Calculated properties

Task: estimate the LDA result for rhombohedral bismuth (biaxially strained by -1.5% in the (0001) plane).
Answer: mean density of states in a window of roughly ±0.2 eV centred on EF 0.102 states/eV per atom, strain energy 4.006 meV atom⁻¹ and mean biaxial stress (tension positive) -1.202 GPa

Q: What does PBE give for the Li-Ru-In compound LiRuIn₂ in Fm3̄m, cubic?
A: The mean density of states in a window of roughly ±0.2 eV centred on EF is 0.508 states/eV per atom and the Fermi velocity averaged over the Fermi surface is 6.328 10⁵ m/s.

Task: estimate the PBE result for CaC2-type lanthanum dicarbide (uniaxially strained by +1.6% along [001], zero transverse strain).
Answer: mean density of states in a window of roughly ±0.2 eV centred on EF 0.362 states/eV per atom, Fermi velocity averaged over the Fermi surface 6.922 10⁵ m/s, strain energy 4.349 meV atom⁻¹ and tension-positive uniaxial stress 4.883 GPa

Task: estimate the PBE result for the platinum nickel telluride PtNiTe₂ in P3̄m1, trigonal (uniaxially strained by +1.5% along [11̄00], zero transverse strain).
Answer: mean density of states in a window of roughly ±0.2 eV centred on EF 0.662 states/eV per atom, strain energy 1.901 meV atom⁻¹ and tension-positive uniaxial stress 2.087 GPa

Task: estimate the LDA result for In₂B₃N₃As₂ in R3m, rhombohedral (remark: doubtful).
Answer: mean density of states in a window of roughly ±0.2 eV centred on EF 0.164 states/eV per atom

Q: What does r2SCAN give for rock-salt VC in Fm-3m (+1.6% biaxial strain in the (001) plane, other dimensions held)?
A: The mean density of states in a window of roughly ±0.2 eV centred on EF is 0.568 states/eV per atom, the Fermi velocity averaged over the Fermi surface is 4.688 10⁵ m/s, the strain energy is 11.11 meV atom⁻¹ and the mean biaxial stress (tension positive) is 11.86 GPa.

Task: estimate the PBEsol result for the Ce-Au-Sn compound CeAuSn in P6₃mc, hexagonal (uniaxial [0001] strain of +1%) (remark: doubtful).
Answer: mean density of states in a window of roughly ±0.2 eV centred on EF 2.085 states/eV per atom

Q: What does PBE give for ordered Hf₀.₅Ti₀.₅Si in Pmc2₁, orthorhombic (ε_biax = +2% in the (001) plane, all other strains zero)?
A: The mean density of states in a window of roughly ±0.2 eV centred on EF is 0.291 states/eV per atom, the strain energy is 13.21 meV atom⁻¹ and the mean biaxial stress (tension positive) is 6.406 GPa.

Task: estimate the PBEsol result for the barium lanthanum nickel oxide BaLaNi₂O₆ in P4/mmm, tetragonal.
Answer: mean density of states in a window of roughly ±0.2 eV centred on EF 0.799 states/eV per atom

Task: estimate the PBE result for tungsten mononitride (WN) in P6₃mc, hexagonal.
Answer: mean density of states in a window of roughly ±0.2 eV centred on EF 0.700 states/eV per atom and Fermi velocity averaged over the Fermi surface 3.859 10⁵ m/s

Q: What does r2SCAN give for the Pr-Au-Cd compound PrAu₂Cd in Fm3̄m, cubic (remark: not the ground state; doubtful: the cells may be in different spin or electronic states, so their differences needn't come from the stated change)?
A: The mean density of states in a window of roughly ±0.2 eV centred on EF is 2.125 states/eV per atom, the Fermi velocity averaged over the Fermi surface is 1.801 10⁵ m/s, the spin polarization near EF is 72.45 % and the maximum site-projected spin moment is 2.032 Bohr magnetons.

Task: estimate the PBE result for the lanthanum silver indium antimonide La₂AgInSb₄ in P4̄m2, tetragonal.
Answer: mean density of states in a window of roughly ±0.2 eV centred on EF 0.431 states/eV per atom